DFT results

Formula & Symmetry & Case & Method & Remark & N(E) within ~0.2 eV of EF [states/eV per atom] \\
\hline
Sc3Cu2Al & P4/mmm & (101) facet, t_film = 12.3 Å & DFT-PBEsol & - & 0.892 \\
CaBi & P4/mmm & (110) surface, 10.5 Å film & r2SCAN+D3(BJ) & doubtful & 0.300 \\